Calculated properties

Task: estimate the r2SCAN+rVV10 result for cubic CsCl (100) grown on orthorhombic CsPbBr3 (010).
Answer: W_sep 0.402 J/m², shortest distance across the interface 2.81 Å and interface dipole Δ -0.606 eV

Task: estimate the r2SCAN+rVV10 with HSE06 band edges result for bcc Cs (100) deposited on cubic perovskite RbCaF3 (100) (remark: this method failed a lab check: a barrier's change between two metals on one substrate).
Answer: barrier height ΦBn 1.42 eV and barrier height ΦBp 7.29 eV

Q: What does DFT-r2SCAN give for Mn2FeB2 [Cmmm]?
A: The maximum atomic magnetic moment μ_max is 2.54 Bohr magnetons, the saturation magnetization is 1.70 T, the magnitude of the spin polarisation P at the Fermi energy is 36 % and the energy by which FM order is favored over the best competing order is 53 meV per magnetic atom.

Task: estimate the DFT-r2SCAN result for the (116) surface plane of SrBeSiO4 [P4_122].
Answer: surface energy σ 1.08 J/m²

Task: estimate the HSE06+SOC result for In0.375Ga0.625As/AlAs on In0.125Al0.875As(110).
Answer: conduction band discontinuity ΔEc (positive if higher in AlAs) 0.456 eV, valence band discontinuity ΔEv (positive if higher in In0.375Ga0.625As) 0.666 eV, calculated band gap Eg of In0.375Ga0.625As 0.835 eV and calculated band gap Eg of AlAs 1.96 eV

Task: estimate the r2SCAN+rVV10 with HSE06 band edges result for an InSe (0001) (P-6m2)/monazite-type LaVO4 (010) stack.
Answer: valence band discontinuity ΔEv (positive if higher in InSe) 2.59 eV and conduction band discontinuity ΔEc (positive if higher in InSe) -1.43 eV

Task: estimate the r2SCAN+rVV10 with HSE06 band edges result for D019 Ti3Al (0001) deposited on trigonal MgBr2 (0001) (remark: this method failed a lab check: a barrier's change between two metals on one substrate).
Answer: barrier height ΦBn 0.915 eV and barrier height ΦBp 4.54 eV

Task: estimate the r2SCAN+rVV10 with HSE06 band edges result for a cubic NaF (100)/tetragonal K2PdCl4 (111) stack, fit 2.
Answer: valence band discontinuity ΔEv (positive if higher in NaF) -2.01 eV and conduction band discontinuity ΔEc (positive if higher in NaF) 3.78 eV